[optB86b-vdW] two-layer ZrSSe-on-GaSe stack in AbbA CbA order, Se-Zr-S from the bottom within ZrSSe, anion positions in capital letters, lowest plane first, strained to remove the lattice mismatch (remark: not checked against measurements): Δφ (electrostatic potential in vacuum, above minus below) = -65.3 mV, interlayer shear phonon frequency with the layers treated as rigid = 17.4 cm-1, rigid-layer breathing mode frequency = 30.1 cm-1